underdense amorphous InGaZnO4 of density 5.24 g/cm³, O atom (bonded to 1 In and 2 Ga; 3.50 Å from the defect) at interstitial H (charge -1; as H on metal; nearest metals Ga at 1.6 Å, Ga at 2.5 Å, In at 2.7 Å, Ga at 3.2 Å and Ga at 3.8 Å)
functional: r2SCAN
remark: such values missed their lab check; a learned potential made the glass; usually not the lowest form at this charge
electric quadrupole coupling constant C_Q of the O-17 nucleus: 5.12 MHz
electric-field-gradient (EFG) asymmetry η: 0.19